cubic CsKCd2Cl6 (Fm-3m, no. 225)
functional: MACE-MPA-0 (machine-learned potential)
remark: doubtful: the cell and its end members may not have kept one structure
energy of mixing from CsCdCl3 and KCdCl3 in the Pm-3m structure: 0.395 meV/atom